compound & theory & remark & result \\
\hline
R-3m Sr3P2O8(01-12) on F-43m ScNiBi(110) & r2SCAN+rVV10 with HSE06 band edges & - & VBO (Sr3P2O8 relative to ScNiBi) -4.61 eV; CBO (Sr3P2O8 relative to ScNiBi) 2.72 eV \\
Pnma MoO3(100)/R-3m KPrO2(0001) heterointerface, coincidence cell 2 & r2SCAN+rVV10 with HSE06 band edges & 4f levels left out & VBO (MoO3 relative to KPrO2) -1.88 eV; CBO (MoO3 relative to KPrO2) -3.70 eV \\
Pm-3m SrTiO3(100)/Cmcm MgTi2O5(001) heterointerface & r2SCAN+rVV10 with HSE06 band edges & - & VBO (SrTiO3 relative to MgTi2O5) 0.485 eV; CBO (SrTiO3 relative to MgTi2O5) -0.629 eV \\
P-3m1 ZrS2(0001)/P42/mnm SnO2(100) heterointerface & r2SCAN+rVV10 with HSE06 band edges & - & VBO (ZrS2 relative to SnO2) 1.98 eV; CBO (ZrS2 relative to SnO2) 0.798 eV \\